When Fe2InSb (P-6m2) is calculated with GGA-PBEsol, the lattice constant a is 5.234 Å and the lattice constant c is 8.754 Å. When W3MoSSe7 (P3m1) is calculated with r²SCAN+D3(BJ), the lattice constant a is 3.282 Å and the lattice constant c is 25.95 Å. When Cd2STe (P3m1) is calculated with DFT-LDA, the lattice constant a is 4.303 Å, the lattice constant c is 7.081 Å, the density is 5.624 g/cm³, the mean distance to the nearest neighbour is 2.573 Å and the shortest distance between two atoms is 2.495 Å. We ran GGA-PBEsol on PbSi3CGe3 (Cm) and found that its lattice constant a is 7.759 Å, its lattice constant b is 7.658 Å, its lattice constant c is 6.533 Å, its density is 5.452 g/cm³, its mean distance to the nearest neighbour is 2.151 Å and its β of the conventional cell is 125.1 °.